Compound & Symmetry & Case & Method & Result \\
\hline
ordered MgSe$_{0.5}$Te$_{0.5}$(110) surface & I$\bar{4}$2d & 13.1 Å film & MS-B86bl & calculated band gap 3.1 eV \\
Mg3N2 & Ia-3 & Ge substituting for N (site 2 of 2), 1 in 16 & HSE06 & calculated gap between filled and empty levels 0.899 eV; net spin moment of the cell 1 μB; largest spin moment on one atom 0.262 μB \\